Computed values

| Crystal | Space group | Case | experimental value | Theory | Remark | Result |
|---|---|---|---|---|---|---|
| MgBe3P2N6 | P1 | - | - | GGA-PBEsol | - | harmonic mean of the directional hole effective masses 2.530 m0; G_H 141.5 GPa; Young's modulus E in the Hill approximation 345.1 GPa; highest Γ-point phonon frequency of the simulation cell 1054 cm^-1; formation energy referenced to the Cmc21 phases of Mg2PN3 and Be2PN3 37.53 meV/atom; Voigt-Reuss-Hill Poisson ratio ν_VRH 0.220 |
| BaCaCu2Zn2 | P-3m1 | lattice parameters set to BaCaAg2Zn2 values | - | DFT-LDA | - | calculated energy gap 0.00 eV |
| Ti3Pt | Pm-3n | - | - | EAM (force field) | without LO-TO splitting | highest-frequency Γ mode without LO–TO splitting 419 cm^-1 |
| Ba4Ca2HfO8 | I4/mmm | - | - | HLE17 | - | calculated energy gap 3.83 eV |
| AlB2-type NbB2 | - | - | - | DFT-LDA | without LO-TO splitting | highest-frequency Γ mode without LO–TO splitting 814 cm^-1 |
| PdInAgCu | P4mm | - | - | optB88-vdW | - | N(E) within ~0.2 eV of E_F 0.343 states/eV per atom; average Fermi velocity 8.511 10⁵ m/s |
| ordered Cd0.25Hg0.75Se | P-43m | - | - | HSE | - | calculated energy gap 0.25 eV |
| HfPdAgIn | F-43m | - | - | PET-OMAD-S (machine-learned potential) | - | V/N 17.8 Å^3/atom |
| In8P3As4Sb | Pm | - | - | HSE | - | calculated energy gap 0.34 eV |
| CsAlSeS | Ama2 | +1% uniaxial strain along [001] | - | TM | - | V/N 35.0 Å^3/atom |
| Li3Tl | Fm-3m | +1% (111) biaxial strain | - | PET-OMAD-S (machine-learned potential) | - | lowest zone-centre optic mode frequency (negative when imaginary) 177.9 cm^-1 |
| ScTiCu4ZnAl | P4/mmm | - | - | HSE | - | N(E) within ~0.2 eV of E_F 0.266 states/eV per atom |
| BaP2B2O7 | R-3m | - | - | r²SCAN | - | formation energy per atom -2.48 eV/atom |
| NbNi8 | I4/mmm | - | - | MACE-MPA-0 (machine-learned potential) | - | compression modulus 210 GPa |
| Ti | P6/mmm | - | a = 4.625, c = 2.813 Å (ω); Ti (P63/mmc): density 4.5 g/cm³ (298 K) | r²SCAN | - | lattice parameter a 4.568 angstrom; lattice constant c 2.825 angstrom; ρ 4.672 g/cc; average distance from each atom to its closest neighbor 2.700 angstrom; shortest bond length from Ti to its first coordination sphere 2.637 angstrom; longest Ti bond length in the first coordination shell 2.992 angstrom |
| Ba3SiSe2S2O | Cm | - | - | GGA-PBEsol | - | V/N 28.2 Å^3/atom |
| ε-Cu3Sn | Pmmn | -1.2% biaxial strain in the (010) plane | - | TM | - | N(E) within ~0.2 eV of E_F 0.261 states/eV per atom |
| PdTe2 | P-3m1 | - | - | DFT-LDA | - | lowest zone-centre optic mode frequency (negative when imaginary) 81.85 cm^-1 |
| Cd3Hg2SeTe4 | R3m | -1.6% (10-10) biaxial strain | - | HSE | - | calculated minimum direct band gap 0.611 eV; strain energy 3.590 meV/atom; half-trace of the in-plane stress tensor (compression negative) -1.059 GPa |
| BaMnSn | P4/nmm | - | - | PBEsol+SOC | - | net magnetic moment μ 0.00 μ_B/atom |
| MgBeCu2F8 | P-1 | - | - | HSE | - | ρ 4.123 g/cc; lattice parameter a 4.600 angstrom; average distance from Mg to its 6 nearest neighbors 1.996 angstrom; average distance from Be to its 6 nearest neighbors 1.829 angstrom |
| YInF6 | Fm-3m | - | - | GGA-PBEsol | - | lowest zone-centre optic mode frequency (negative when imaginary) 18.44 cm^-1; average high-frequency dielectric constant 2.042; mean long-wavelength refractive index 1.429; linear birefringence (e-ray index minus o-ray index) 0.000 |
| Be2Hg2Se3Te | R3m | - | - | N12 | - | lowest zone-centre optic mode frequency (negative when imaginary) 16.26 cm^-1 |
| Pd2Zn3 | P-3m1 | - | - | rVV10 | - | V/N 16.9 Å^3/atom |
| MgGeN2 | I-42d | - | - | HSE | - | V/N 11.7 Å^3/atom |
| ordered Mg0.6Hg0.4O | I4/mmm | - | - | GGA-PBEsol | without LO-TO splitting | highest-frequency Γ mode without LO–TO splitting 575 cm^-1 |
| stannite-type CuMn2InSe4 | I-42m | (001) plane strained biaxially by -2.25%, remaining dimensions unchanged | - | r²SCAN+rVV10 | - | highest spin magnetic moment among all atomic sites 4.259 Bohr magnetons; strain energy 10.02 meV/atom; half-trace of the in-plane stress tensor (compression negative) -3.067 GPa |
| ordered Cd0.5Zn0.5S | P-4m2 | uniaxial strain ε = -0.8% along [001] | - | r²SCAN | - | V/N 22.3 Å^3/atom |
| MoMn5 | C2/m | - | - | PET-OMat-S (machine-learned potential) | - | V/N 12.1 Å^3/atom |
| MgZnIn | F-43m | - | - | HSE | - | C44 30.00 GPa; Voigt-Reuss-Hill Poisson ratio ν_VRH 0.265; v_L (polycrystal) 4.020 km s⁻¹; aggregate shear-wave velocity V_S 2.273 km s⁻¹; Debye temperature Θ_D from the average sound velocity 268.0 K |
| Na3AuO | Pm-3m | +2% (001) biaxial strain | - | GGA-PBEsol | - | calculated minimum direct band gap 0.979 eV |
| Y3SiC | Pm-3m | lattice parameters set to Sc3SiC values | - | HSE | - | calculated energy gap 0.00 eV |